Task: estimate the DFT-r2SCAN result for CaFeMgO6Pr (P2_1, No. 4).
Answer: shear modulus 84 GPa and Young's modulus 215 GPa

Task: estimate the DFT-r2SCAN result for WN (Pm-3m).
Answer: root-mean-square Fermi velocity 7.15 10⁵ m/s, plasma frequency along a 5.46 eV, plasma frequency along b 5.46 eV and plasma frequency along c 5.46 eV

Q: What does r2SCAN+U give for CoK2O7V2 (P-42_1m, No. 113)?
A: The volume is 16.6 Å³/atom.

Q: What does r2SCAN+rVV10 give for mercury titanate (R-3, No. 148)?
A: The bulk modulus is 158 GPa.

Task: estimate the r2SCAN+rVV10 result for LiBSe2 (I-42d) (temperature: 300, grain: 20).
Answer: lattice thermal conductivity along c at 300 K by the Boltzmann equation in r2SCAN 11.32 W/(m K)

Q: What does r2SCAN+rVV10 give for Li2Zr2Rh2TlSb (I-42d)?
A: The computed band gap is 1.33 eV.

Q: What does r2SCAN+rVV10, for the best-conducting or the mean polarisation give for La2MgS3 (P-3m1, No. 164)?
A: The energy of the lowest plasmon for the best-conducting or the mean polarisation is 2.12 eV.

Task: estimate the DFT-r2SCAN result for SY2Zn (Cmcm, No. 63).
Answer: net magnetic moment 0.00 μB/atom